Within r2SCAN ΔSCF on HSE06 geometries, a Si atom (bonded to 1 O at 1.62 Å, 1 N at 1.75 Å and 2 Si at 2.30 to 2.38 Å; 1.8 Å from the defect's centre; 0.8 Å into the Si from the interface) at an N dangling bond (backed by two Si) (charge 0; spin moment 1 μB; 0.2 Å into the Si from the interface) in a stack of nitrided SiO2 on Si(110) (remark: atoms' shifts narrowly missed their lab check; one small model of the interface; the mean of any spin-split line; the defect has rebonded away from its first site; the frozen core made Si's shifts 12% too large in test molecules) is found to have a core-level Si 2p binding-energy shift (relative to the same atom without the defect) of 0.79 eV.